| formula | symmetry | case | theory | remark | result | experimental value |
|---|---|---|---|---|---|---|
| VTiNb2O8 | #8 | -1.5% uniaxial strain parallel to [010] | MACE-MPA-0 (machine-learned potential) | - | atomic volume 13.4 Å³ per atom | - |
| Na2PdC2 | P-3m1 | at 5 GPa | BLYP | - | effective mass of electrons 0.23 mₑ | - |
| orthorhombic nickel germanide | - | - | DFT (PBEsol) | - | DOS within ~0.2 eV of E_F 0.289 states/eV per atom | - |
| beta-silicon nitride | #176 | +0.75% uniaxial strain parallel to [0001] | DFT (PBEsol) | - | effective mass of electrons 0.49 mₑ | Si3N4 (amorphous): electron mass = 0.5 m_e (film, approximate value) |
| Co2SiO4 | Fd-3m | +1% uniaxial strain along [001] | DFT (PBE) | - | mass density 5.120 g/cc; avg. NN distance r_NN 1.787 Å; smallest first-neighbour distance of cobalt 2.095 Å; maximum distance from Co to its first-shell neighbors 2.121 Å; average Poisson strain -0.311 % | unstrained Co2SiO4 (γ (spinel), Fd-3m): density = 5.173 g/cm³ (296 K, X-ray diffraction) |
| Si2GeO6 | #5 | +0.8% equibiaxial strain in (001) | rev-vdW-DF2 | - | effective mass of electrons 0.52 mₑ | - |
| WSeTe | - | two-dimensional structure, uniaxial ε = +1.5% along the shortest lattice translation | DFT (PBEsol) | - | E_strain 2.370 meV per atom; uniaxial membrane stress (negative in compression) 1.543 N/m | - |
| SnPbPF | #38 | 2 GPa | DFT (r2SCAN) | - | DOS within ~0.2 eV of E_F 0.205 states/eV per atom; mean Fermi velocity ⟨v_F⟩ 5.725 10⁵ m/s | - |
| PtSeTe | #156 | 0.5 GPa | vdW-DF2 | doubtful: it relaxed to a cell whose proportions differ from the given one's by over 8%; without LO-TO splitting | highest phonon wavenumber at q = 0 (without LO–TO splitting) 171 cm⁻¹ | - |
| Ga2ZrSc | #47 | - | DFT (PBEsol) | - | atomic volume 18.1 Å³ per atom | - |
| barium antimonate (BaSb2O6) | #162 | - | DFT (PBEsol) | - | formation energy from the elements -2.02 eV/atom | - |
| CrMoW2N4 | #156 | +2% equibiaxial strain in (10-10) | revTPSS | doubtful | DOS within ~0.2 eV of E_F 0.470 states/eV per atom | - |
| ReMoS2Te2 | - | two-dimensional structure, uniaxial ε = -1.2% along the shortest lattice translation | PET-OMAD-S (machine-learned potential) | - | E_strain 2.881 meV per atom; uniaxial membrane stress (negative in compression) 0.890 N/m | - |
| MnPbAs2 | #160 | 4 GPa | DFT (r2SCAN) | - | DOS within ~0.2 eV of E_F 0.356 states/eV per atom; mean Fermi velocity ⟨v_F⟩ 5.962 10⁵ m/s; spin polarization near the Fermi level 2.22 %; maximum atom-resolved spin moment 3.778 μ_B | - |
| PbEuSeTe | #160 | - | SevenNet-0 (machine-learned potential) | without LO-TO splitting | highest phonon wavenumber at q = 0 (without LO–TO splitting) 126 cm⁻¹ | - |
| AgAuPt2 | #25 | - | SevenNet-0 (machine-learned potential) | without LO-TO splitting | highest phonon wavenumber at q = 0 (without LO–TO splitting) 166 cm⁻¹ | - |